Calculated properties

| formula | case | method | remark | core-level O 1s binding-energy shift (relative to its element's mean in the defect-free film) [eV] |
|---|---|---|---|---|
| low-density non-crystalline InGaZnO4 (mass density 5.24 g/cm³) | O atom (neighbours Ga at 1.86 Å (which has 3 O), In at 2.12 Å (5 O), In at 2.19 Å (5 O); 3.13 Å from the defect) at an O vacancy (charge 0; the missing O was bonded to 1 In, 1 Ga and 2 Zn; nearest metals Ga at 1.5 Å, In at 1.9 Å, Zn at 2.4 Å, Zn at 2.5 Å and Zn at 3.6 Å) | HSE06 ΔSCF on r2SCAN geometries | not checked against measurements; a learned potential made the glass | 0.13 |